| Formula | Space group | Theory | Mean atomic volume [A^3/atom] |
|---|---|---|---|
| Al2 In1 O6 Sc1 | Pna2_1 | r²SCAN | 11.0 |
| Br4 Cd1 In1 Na1 | Pnma | r²SCAN | 30.2 |
| Au2 Mg1 P2 S6 | C2 | r2SCANh | 23.1 |
| B30 Co1 Nb14 | P6/mmm | r²SCAN | 9.2 |
| La1 O13 Sr3 Ta3 | P1 | r²SCAN | 12.9 |
| B30 Cd3 Cs1 Mg6 Ti11 Zn1 | P3m1 | r²SCAN | 10.6 |
| N12 O4 Si1 Ti12 | I-43m | r²SCAN | 10.0 |
| Ag1 Bi1 O2 | R-3m | r2SCAN+rVV10 | 18.1 |